Simulation summary

crystal	case	theory	remark	binding energy of the complex (energy released on pairing) for (Mg_Si-O_i)^+ from Mg_Si^0 + O_i^+ [eV]
β-N4Si3	Mg–O defect pair (Mg_Si–O_i)	r2SCAN	Mg_Si–O_i(+1) can rearrange into a lower defect; Mg_Si–O_i can rearrange into a lower defect	1.44